1. rhombohedral Cs4Tl2O (space group R-3m, No. 166): r2SCAN formation energy -0.60 eV/atom
2. orthorhombic Nb12WSn3 (space group Pmmm, No. 47): r2SCAN formation energy -0.19 eV/atom